Computed values

## hexagonal As1 Fe3(0001) surface (P6₃/mmc, hexagonal), 6.3 Å slab
DFT (PBEsol) results
net magnetic moment μ: 1.65 μB per atom

## scheelite TmVO₄(001) surface, 5.5 Å slab
DFT (PBEsol) results
ionization potential (IP): 7.00 eV

## orthorhombic S4 Sn1 W1 (Pmmn, orthorhombic), atomically thin sheet, 1 ML
vdW-DF3-opt1 results
remark: doubtful: it includes the strain energy of another functional's geometry
E_form: -0.38 eV/atom

## monoclinic Al3 Ge2 Sc2 (C2/m, monoclinic)
DFT (PBEsol) results
D(E) averaged from about 0.2 eV below to about 0.2 eV above E_F: 0.321 states/eV per atom

## CsVI3 (P63/mmc), (10-10) surface, 13.8 Å film
mBEEF results
remark: not the ground state
ionization potential (IP): 4.21 eV

## orthorhombic As4 In7 N2 P1 (Imm2, orthorhombic), neutral indium vacancy (V_In) (site 5 of 7), cell size N_atoms = 28
r²SCAN+D3(BJ)-ATM results
remark: doubtful
total spin magnetic moment of the cell: 0.468 Bohr magnetons
largest single-site spin moment (m_max): 0.115 Bohr magnetons

## TaW3S7Te (P3m1), Se substituting for S (site 3 of 7), 1 in 28
HSE03 results
D(E) averaged from about 0.4 eV below to about 0.4 eV above E_F: 0.187 states/eV per atom

## tetragonal Hf2 Pd9 Zr1 (P4/mmm, tetragonal), neutral zirconium antisite on the palladium site (Zr_Pd) (site 3 of 4), 24 atoms per supercell, pure elements as reference
HSE06 hybrid DFT results
remark: doubtful: it includes the strain energy of another functional's geometry
defect formation enthalpy ΔH_f: 2.65 eV

## Ba2SnTiO6 (Fm-3m)
DFT-LDA results
E_form: -3.04 eV/atom

## monoclinic Hf2 N4 Nb1 V1(010) surface (Cm, monoclinic), 6.2 Å slab
SevenNet-l3i5 (machine-learned potential) results
surface energy σ: 2.16 J m⁻²

## trigonal Ge1 Pt2 (P31m, trigonal), platinum-site nickel (Ni_Pt) (11-fold site), sublattice concentration 1/18
r2SCAN meta-GGA results
lattice parameter along the a axis: 6.700 angstrom
unit cell dimension c: 3.550 angstrom
average nearest-neighbor distance at the 11-coordinate dopant site: 2.773 angstrom
relative change in mean atomic volume: -0.926 %

## monoclinic Hf3 S6 Se2 Zr1 (Pm, monoclinic), neutral hafnium vacancy (V_Hf) (site 3 of 3), 24 atoms per supercell, pure elements as reference
HSE06+D3(BJ) results
remark: doubtful: it includes the strain energy of another functional's geometry
defect formation enthalpy ΔH_f: 7.49 eV

## hexagonal Bi1 N1 Sr3(11-20) surface (P6₃/mmc, hexagonal), 10.9 Å slab
r2SCAN meta-GGA results
surface energy σ: 0.72 J m⁻²

## MnN (I4/m), (110) surface, 15.8 Å film
r2SCAN meta-GGA results
surface energy σ: 0.97 J m⁻²

## tetragonal Al2 Ga1 In1 N4 (I-42m, tetragonal), neutral indium antisite on the aluminum site (In_Al), cell size N_atoms = 40
HSE06 hybrid DFT results
calculated widest band gap in the vicinity of the Fermi level: 3.047 eV
calculated energy gap between occupied and unoccupied states: 3.047 eV

## cubic Hg1 K1 Te1 Tl1 (F-43m, cubic)
r2SCAN meta-GGA results
volume: 34.0 A^3/atom

## monoclinic Ge7 Si3 Sn6 (Pm, monoclinic), neutral germanium vacancy (V_Ge) (site 2 of 7), 32 atoms per supercell, pure elements as reference
DFT (PBEsol) results
remark: doubtful
defect formation enthalpy ΔH_f: 1.45 eV

## hexagonal N2 W1 Zn1 (P6₃mc, hexagonal), tungsten-site vanadium, sublattice concentration 1/8
DFT (PBEsol) results
remark: doubtful: two programs disagree under PBEsol
substitution energy E_sub: -0.54 eV

## Ti4InSiC2 (P-6m2), (11-20) surface, 6.1 Å film
r²SCAN+SOC results
remark: doubtful: it includes the strain energy of another functional's geometry
surface energy σ: 2.35 J m⁻²

## monoclinic Te4 Tl4 Zr1 (C2/m, monoclinic), tellurium-site iodine (I_Te) (next to 4 Tl and 2 Zr), sublattice concentration 1/12
SCAN+rVV10 results
substitution energy E_sub: -0.33 eV

## IrNi3CuAl5 (P4mm), (110) surface, 8.2 Å film
MACE-MPA-0 (machine-learned potential) results
surface energy σ: 1.44 J m⁻²

## orthorhombic Hf1 S4 Sn1 (Imma, orthorhombic)
optB88-vdW results
remark: doubtful: it includes the strain energy of another functional's geometry
E_form: -1.13 eV/atom

## tetragonal Al3 Cu2 Pt3 (P4mm, tetragonal), neutral platinum antisite on the aluminum site (Pt_Al) (next to 6 Al, 4 Cu and 2 Pt), 32 atoms per supercell, pure elements as reference
BEEF-vdW results
remark: doubtful: it includes the strain energy of another functional's geometry
defect formation enthalpy ΔH_f: -0.92 eV

## trigonal As1 Hf1 Sb1 Zr1 (P-3m1, trigonal), arsenic-site silicon (Si_As) (next to 6 Zr), sublattice concentration 1/8
r2SCAN meta-GGA results
D(E) averaged from about 0.4 eV below to about 0.4 eV above E_F: 0.329 states/eV per atom